1. MnGaGe (manganese gallium germanide) (P4/nmm), ε_biax = +2% in the (001) plane: SOGGA density of states within about 0.2 eV of the Fermi energy 0.735 states/eV per atom, spin polarization P close to the Fermi level -55.54 %, maximum site-projected spin moment 1.746 Bohr magnetons; vs expt.: unstrained MnGaGe (Cu2Sb type, P4/nmm): ordered moment = 1.66 μB (for Mn, M(I) site)
2. intermetallic HfZr3Pt4Pd8 (I4/mmm): PET-OMat-S (machine-learned potential) elastic stiffness constant C44 100.1 GPa, ν_H 0.301, longitudinal sound velocity v_l (polycrystalline) 4.744 km/s, speed of sound (shear waves, polycrystal) 2.531 km/s, Θ_D (elastic) 331.8 K
3. C2 I1 K1 N2 (C2/m), +1% [010] uniaxial strain: GGA-PBEsol strain energy 0.036 meV/atom, stress along the uniaxial loading direction (positive for tension) 0.078 GPa
4. intermetallic IrCoNi2Al4 (Pmmm): GGA-PBEsol net magnetic moment μ 0.1 Bohr magnetons per atom
5. Al6PSb5 (Pmmm), at 4.5 GPa: GGA-PBEsol cell volume per atom 19 Å3/atom
6. MgBeCd2Te4 (magnesium beryllium cadmium telluride) (P3m1): GGA-PBEsol m_e* 0.12 mₑ
7. YNbGe (yttrium niobium germanide) (I4/mmm): MS2 (remark: doubtful: it includes the strain energy of another functional's geometry) formation energy per atom -0.7 eV/atom
8. Ga2Al3N5 (gallium aluminum nitride) (Imm2): mBJ m_e* 0.30 mₑ